{"formula": "ZnGaInO₄", "sg": "P2/m, #10", "case": "nearest-neighbor V(O)–Si(Ga) pair, ordered cation arrangement, at the O site with 2 Ga and 2 Zn nearest neighbours, mean distance 1.99 Å, net magnetization 1 μB in charge state +2 and 0 μB in charge state +1, metastable structure in charge state +2", "xc": "HSE06", "remark": "one charge is never the lowest (negative U); the pair isn't bound at some charges", "transition level above valence band (+2/+1) [eV]": 1.66, "transition level below conduction band (+2/+1) [eV]": 1.36}
{"formula": "an extra Sb atom in amorphous Al2O3", "case": "mean over cells' lowest sites", "xc": "HSE06 on r2SCAN geometries", "remark": "not checked against measurements; a learned potential made the glass; charge or spin leaves the guest in some cells; an electronic state is unsure", "transition level above valence band (+4/+3) [eV]": 0.39}
{"formula": "adsorbed F atom (F_ad) on free-standing monolayer 1T-HfS₂", "xc": "rev-vdW-DF2", "remark": "depends on the cell's size; the same atoms are lower as another defect; one charge is never the lowest in HSE06 (negative U); such values missed their lab check", "transition level above valence band (+1/0) [eV]": -0.51, "transition level below conduction band (+1/0) [eV]": 1.73, "transition level relative to the vacuum level (+1/0) [eV]": -7.03}
{"formula": "3C-SiC", "sg": "F4̄3m, #216", "case": "Fe(Si) defect, lowest-energy structure taken separately for each charge", "xc": "r2SCAN", "remark": "the spin is unsure; not checked against measurements", "transition level above valence band (+1/0) [eV]": 0.66, "pressure coefficient of the transition level's height above the valence band (+1/0) [meV/GPa]": 16, "pressure coefficient of the transition level's depth below the conduction band (+1/0) [meV/GPa]": -19}
{"formula": "interstitial O inside the layer in free-standing monolayer 2H-MoTe2", "xc": "HSE06", "remark": "the defect holds the carrier little better than the perfect sheet does; such values missed their lab check", "transition level above valence band (0/-1) [eV]": 1.58, "transition level below conduction band (0/-1) [eV]": -0.02, "transition level relative to the vacuum level (0/-1) [eV]": -3.63}
{"formula": "wurtzite AlN", "sg": "P63mc", "case": "Li on Al's site next to interstitial H, in its lowest form at each charge", "xc": "HSE06", "remark": "not checked against measurements", "transition level above valence band (0/-1) [eV]": 1.07, "pressure coefficient of the transition level's height above the valence band (0/-1) [meV/GPa]": -4, "pressure coefficient of the transition level's depth below the conduction band (0/-1) [meV/GPa]": 47}
{"formula": "interstitial vanadium inside the layer in free-standing monolayer 2H-MoS2", "xc": "rev-vdW-DF2", "remark": "the same atoms are lower as another defect; such values missed their lab check", "transition level above valence band (+1/0) [eV]": 0.20, "transition level below conduction band (+1/0) [eV]": 1.53, "transition level relative to the vacuum level (+1/0) [eV]": -5.96, "transition level above valence band (0/-1) [eV]": 1.14, "transition level below conduction band (0/-1) [eV]": 0.59, "transition level relative to the vacuum level (0/-1) [eV]": -5.02}
{"formula": "an adatom of S on free-standing monolayer h-BN", "xc": "dielectric-dependent range-separated hybrid r2SCAN", "remark": "such values missed their lab check", "transition level above valence band (+1/0) [eV]": 1.03, "transition level relative to the vacuum level (+1/0) [eV]": -6.82, "transition level above valence band (0/-1) [eV]": 4.82, "transition level relative to the vacuum level (0/-1) [eV]": -3.03}
{"formula": "Sn_Mo defect in a free-standing 2H-MoSe₂ monolayer", "xc": "dielectric-dependent range-separated hybrid r2SCAN", "remark": "such values missed their lab check", "transition level above valence band (+1/0) [eV]": 0.61, "transition level below conduction band (+1/0) [eV]": 1.83, "transition level relative to the vacuum level (+1/0) [eV]": -5.38, "transition level above valence band (0/-1) [eV]": 1.35, "transition level below conduction band (0/-1) [eV]": 1.08, "transition level relative to the vacuum level (0/-1) [eV]": -4.63}
{"formula": "As_Se defect in a free-standing 2H-WSe₂ monolayer", "xc": "r2SCAN+rVV10", "remark": "depends on the cell's size; a carrier spreads over the cell; such values missed their lab check", "transition level above valence band (0/-1) [eV]": 0.45, "transition level below conduction band (0/-1) [eV]": 1.25, "transition level relative to the vacuum level (0/-1) [eV]": -4.89}
{"formula": "GeSi₃", "sg": "P4̄m2, #115", "case": "Sr(Si) defect, ordered alloy, Wyckoff 2g, site coordination 2 Si + 2 Ge, d_avg = 2.38 Å", "xc": "DD-RSH-CAM", "remark": "may be too deep; a charge may not be stable; this method missed its lab check", "transition level above valence band (0/-1) [eV]": 0.63, "transition level below conduction band (0/-1) [eV]": 0.26}
{"formula": "hexagonal GaN", "case": "Mn(Ga) defect, total magnetization (μB): 4 for q = 0, 5 for q = -1", "observed": "GaN (P63mc): defect level above the valence band 1.8 eV (for Mn, acceptor ionization energy), defect level below the conduction band 1.9 eV (film, for Mn, acceptor, optical absorption threshold)", "xc": "r2SCAN", "remark": "this method missed its lab check", "transition level above valence band (0/-1) [eV]": 1.42, "transition level below conduction band (0/-1) [eV]": 0.94}
{"formula": "wurtzite BeO", "sg": "P63mc", "case": "interstitial H", "xc": "G0W0@r2SCAN + r2SCAN relaxation energies", "remark": "the host's gap may be too narrow; not converged with the cell's size; not checked against measurements", "transition level above valence band (+1/-1) [eV]": 6.42}
{"formula": "interstitially incorporated Rh in amorphous HfO₂", "case": "ground-state site in each structural model, averaged over models", "xc": "PBEsol on r2SCAN geometries", "remark": "not checked against measurements; a learned potential made the glass", "transition level above valence band (+3/+1) [eV]": 1.17, "transition level above valence band (+1/-1) [eV]": 2.53}
{"formula": "an adatom of Bi on free-standing monolayer 1T-PtS2", "xc": "r2SCAN+rVV10", "remark": "depends on the cell's size; such values missed their lab check", "transition level above valence band (+1/0) [eV]": 0.79, "transition level below conduction band (+1/0) [eV]": 1.28, "transition level relative to the vacuum level (+1/0) [eV]": -5.89}
{"formula": "ZrO2", "sg": "P42/nmc", "case": "interstitial Li", "xc": "DD-RSH-CAM", "remark": "a lower state may be missing; this method missed its lab check", "transition level above valence band (+1/0) [eV]": 6.28, "transition level below conduction band (+1/0) [eV]": 0.38}
{"formula": "monoclinic Ga₂O₃", "case": "Au(Ga) defect, lowest-energy structure taken separately for each charge", "xc": "r2SCAN", "remark": "not checked against measurements", "transition level above valence band (+1/0) [eV]": 1.38, "pressure coefficient of the transition level's height above the valence band (+1/0) [meV/GPa]": 16, "pressure coefficient of the transition level's depth below the conduction band (+1/0) [meV/GPa]": 29}
{"formula": "Si2ON2", "sg": "Cmc21", "case": "interstitial Pd", "xc": "DD-RSH-CAM", "remark": "a lower state may be missing; less sure for a partly filled d or f shell; the host's gap may be too wide; this method missed its lab check", "transition level above valence band (+2/+1) [eV]": 0.99, "transition level below conduction band (+2/+1) [eV]": 7.12, "transition level above valence band (+1/0) [eV]": 3.77, "transition level below conduction band (+1/0) [eV]": 4.34, "transition level above valence band (0/-2) [eV]": 6.63, "transition level below conduction band (0/-2) [eV]": 1.48}
{"formula": "monoclinic HfO₂", "sg": "P2₁/c, #14", "case": "Hfᵢ defect, total magnetization (μB): 0 for q = 0, 1 for q = -1", "xc": "r2SCAN", "remark": "this method missed its lab check", "transition level above valence band (0/-1) [eV]": 4.41, "transition level below conduction band (0/-1) [eV]": 0.18}
{"formula": "alpha-Al₂O₃", "sg": "R3̄c, #167", "case": "B(O) defect", "xc": "G0W0@r2SCAN + r2SCAN relaxation energies", "remark": "an unsure finite-size correction; the host's gap may be too narrow; not converged with the cell's size; not checked against measurements", "transition level above valence band (+5/+3) [eV]": 2.86, "transition level above valence band (+3/+2) [eV]": 4.28, "transition level above valence band (-2/-3) [eV]": 8.48}
{"formula": "interstitially incorporated Mo in amorphous Ta₂O₅", "case": "ground-state site in each structural model, averaged over models", "xc": "r2SCAN", "remark": "not checked against measurements; a learned potential made the glass", "transition level above valence band (+6/+5) [eV]": 1.63, "transition level above valence band (+5/+4) [eV]": 2.14, "transition level above valence band (+4/+3) [eV]": 2.66, "transition level above valence band (+3/+2) [eV]": 2.71, "transition level above valence band (+2/+1) [eV]": 3.00, "transition level above valence band (+1/0) [eV]": 3.39}
{"formula": "low quartz (SiO₂)", "case": "As(O) defect, N↑ − N↓ equivalent to 1 μB at q = +2 and 0 μB at q = +1, higher-lying local minimum at q = +1", "xc": "HISS", "remark": "it has rearranged away from the named sites; a lower state was found; this method missed its lab check", "transition level above valence band (+2/+1) [eV]": 3.93, "transition level below conduction band (+2/+1) [eV]": 5.05}
{"formula": "ferroelectric TaLiO₃", "sg": "R3c, #161", "case": "Cl(O) defect", "xc": "HSE06", "remark": "the host's gap is unsure; this method missed its lab check", "transition level above valence band (+1/0) [eV]": 5.15, "transition level below conduction band (+1/0) [eV]": 0.34}
{"formula": "sellaite (MgF₂)", "case": "Li(Mg) defect", "xc": "r2SCAN with HSE06 band edges + a polaron self-interaction correction", "remark": "the host's gap may be too narrow; this method missed its lab check", "transition level above valence band (0/-1) [eV]": 2.89, "transition level below conduction band (0/-1) [eV]": 6.58}
{"formula": "zinc blende GaSb", "case": "Mo(Ga) defect", "xc": "r2SCAN+rVV10 with HSE06 band edges", "remark": "an unsure finite-size correction; spin-orbit coupling matters here, and is left out; less sure for a partly filled d or f shell", "transition level above valence band (+1/0) [eV]": 0.38, "transition level below conduction band (+1/0) [eV]": 0.50}
{"formula": "added lithium atom in borosilicate glass with B:Si = 4:15", "case": "ground-state site in each structural model, averaged over models", "xc": "DD-PBE0 on r2SCAN geometries", "remark": "not checked against measurements; the glass is a bond-switching model; charge or spin leaves the guest in some cells", "transition level above valence band (+1/0) [eV]": 8.45}
{"formula": "3C-GaP", "case": "nearest-neighbor Hᵢ–V(P) pair, lowest-energy structure taken separately for each charge", "xc": "r2SCAN", "remark": "not checked against measurements", "transition level above valence band (0/-1) [eV]": 1.32, "pressure coefficient of the transition level's height above the valence band (0/-1) [meV/GPa]": 3, "pressure coefficient of the transition level's depth below the conduction band (0/-1) [meV/GPa]": -22}
{"formula": "diamond-cubic Ge", "sg": "Fd3̄m, #227", "case": "Tiᵢ defect, total magnetization (μB): 2 for q = +2, 3 for q = +1", "xc": "DD-r2SCAN", "transition level above valence band (+2/+1) [eV]": 0.05, "transition level below conduction band (+2/+1) [eV]": 0.65}
{"formula": "zinc blende AlAs", "case": "V(As) defect, lowest-energy structure taken separately for each charge", "xc": "HSE06", "remark": "not checked against measurements", "transition level above valence band (+3/+1) [eV]": 0.34, "pressure coefficient of the transition level's height above the valence band (+3/+1) [meV/GPa]": -98, "pressure coefficient of the transition level's depth below the conduction band (+3/+1) [meV/GPa]": 76}
{"formula": "CaF2", "sg": "Fm-3m", "case": "interstitial As", "xc": "G0W0@r2SCAN + r2SCAN relaxation energies", "remark": "a lower state may be missing; the host's gap may be too narrow; not converged with the cell's size; not checked against measurements", "transition level above valence band (+2/+1) [eV]": 6.15}
{"formula": "interstitially incorporated Mo in amorphous Zr₂Al₂O₇", "case": "ground-state site in each structural model, averaged over models", "xc": "HSE06 on r2SCAN geometries", "remark": "not checked against measurements; a learned potential made the glass; an electronic state is unsure", "transition level above valence band (+2/0) [eV]": 4.04}
{"formula": "ScAl7N8", "sg": "Cm", "case": "Ti on Al's site, an ordered alloy, on the 2a site with 4 N neighbours at a mean 1.91 Å", "xc": "G0W0@r2SCAN + r2SCAN relaxation energies", "remark": "less sure for a partly filled d or f shell; the host's gap may be too narrow; not converged with the cell's size; not checked against measurements", "transition level above valence band (+1/0) [eV]": 3.90}